DFT results

| Crystal | Symmetry | System | Functional | Remark | Highest zone-center phonon [cm⁻¹] |
|---|---|---|---|---|---|
| ScInN$_2$ | P4/mmm | -3% axial strain in the [110] direction | DFT-PBEsol | without LO-TO splitting | 520 |